First-principles data

dissociation of SiI3N(C(CH3)(NCH3))(CH3)* into Me-amd* and SiI3* on Ni/Si-terminated NiSi(111), Me-amd: N,N'-dimethylacetamidinate; harmonic transition-state theory on RPBE//rev-vdW-DF2 (remark: a lower path, on which other bonds change too, may exist; only an estimate, as no saddle converged); log10 of the backward rate constant in site⁻¹ s⁻¹ at 300 °C and unit coverages -14.0; log10 of the reaction probability per gas-surface collision at 300 °C -24.1
gas-phase dissociative ionization e⁻ + SeMeBr → SeMe + Br⁺ + 2 e⁻; PBE0-D3(BJ)//ωB97X-D3(BJ) (remark: not checked against measurements); reaction threshold energy from thermochemistry at 0 K 13.98 eV